Compound; Space group; Functional; Elastic tensor component C11 [GPa]; Elastic tensor component C12 [GPa]; Elastic tensor component C13 [GPa]; Elastic tensor component C33 [GPa]; Elastic tensor component C44 [GPa]; Elastic tensor component C66 [GPa]
Mo6NbTa; P4/mmm; r²SCAN; 391; 218; 153; 458; 88.8; 153